With r2SCAN, we obtain for Hf<sub>4</sub>LaN<sub>6</sub> (C2/m) a shear modulus of 82 GPa and a Young's modulus of 215 GPa. Calculations on Zr5B6 (Cmmm) with r2SCAN yield a volume of 13 Å³/atom.